When ordered Ta<sub>0.5</sub>Nb<sub>0.5</sub>I<sub>3</sub>Br (space group C2, no. 5) (+0.75% uniaxial strain along [010]) is calculated with rVV10 (remark: doubtful), the orientationally averaged effective hole mass (harmonic average) is 0.759 m0.
We ran GGA-PBEsol on SiO<sub>2</sub> (space group P6<sub>3</sub>22, no. 182) (-3% uniaxial strain along [1-100], other dimensions held) (remark: doubtful) and found that its orientationally averaged effective hole mass (harmonic average) is 1.963 m0.
We ran TASK on high-temperature La<sub>2</sub>WO<sub>6</sub> (remark: doubtful) and found that its orientationally averaged effective hole mass (harmonic average) is 2.769 m0.
When Al4GaInSe6 (space group Cm) (applied [010]–[001] shear of +2.25%) is calculated with r2SCAN+rVV10, the orientationally averaged effective hole mass (harmonic average) is 1.351 m0.
We ran rev-vdW-DF2 on Ga<sub>3</sub>Se<sub>2</sub>S (space group P3m1, no. 156) (+0.75% biaxial strain in the (0001) plane) and found that its orientationally averaged effective hole mass (harmonic average) is 0.212 m0, its strain energy E<sub>s</sub> is 0.809 meV per atom and its average of the two in-plane principal stresses (tension taken as positive) is 0.825 GPa.
We ran r2SCAN+D4 on alpha-Na<sub>2</sub>UO<sub>4</sub> (+3% shear strain between [010] and [100]) and found that its orientationally averaged effective hole mass (harmonic average) is 3.331 m0.
When CH<sub>4</sub> (space group I-43m, no. 217) (at 1 GPa) is calculated with non-SCC DFTB+LJ (tight binding) (remark: doubtful), the orientationally averaged effective hole mass (harmonic average) is 7.054 m0.
When Cs<sub>2</sub>MnF<sub>6</sub> (space group P-3m1, no. 164) (+2% biaxial strain in the (0001) plane, other dimensions held) is calculated with LDA (remark: doubtful), the orientationally averaged effective hole mass (harmonic average) is 8.603 m0.
We ran HSE06 on K<sub>2</sub>CuCoH<sub>6</sub> (space group P-3m1, no. 164) (remark: doubtful) and found that its orientationally averaged effective hole mass (harmonic average) is 1.542 m0.
When Ba<sub>2</sub>SrV<sub>2</sub>O<sub>8</sub> (space group R-3m, no. 166) is calculated with r²SCAN, the orientationally averaged effective hole mass (harmonic average) is 2.548 m0.
When C7H7ClO4 (space group P-1) (at 2 GPa) is calculated with rVV10 (remark: doubtful: two programs disagree under rVV10), the orientationally averaged effective hole mass (harmonic average) is 3.316 m0.
We ran LDA on Cs4RhO4 (space group C2/m) (remark: doubtful: the gap is so narrow that the bands may be inverted) and found that its orientationally averaged effective hole mass (harmonic average) is 2.529 m0.
When La<sub>2</sub>AgAuO<sub>4</sub> (space group P-1, no. 2) (+2% uniaxial strain along [010], other dimensions held) is calculated with SCAN, the orientationally averaged effective hole mass (harmonic average) is 0.864 m0.
When C<sub>32</sub>H<sub>30</sub>O<sub>8</sub>S<sub>2</sub> (space group P-1, no. 2) (at 0.5 GPa) is calculated with LDA, the orientationally averaged effective hole mass (harmonic average) is 4.966 m0.
We ran r²SCAN on Zn<sub>2</sub>TeSO<sub>8</sub> (space group P-4m2, no. 115) (remark: doubtful) and found that its orientationally averaged effective hole mass (harmonic average) is 3.334 m0.
We ran rVV10 on C8H10Se4 (space group P21) and found that its orientationally averaged effective hole mass (harmonic average) is 1.618 m0, its arithmetic mean of the Voigt and Reuss shear moduli is 3.67 GPa, its aggregate Young's modulus Y (VRH) is 10.04 GPa and its Poisson's ratio (Voigt–Reuss–Hill average) is 0.368.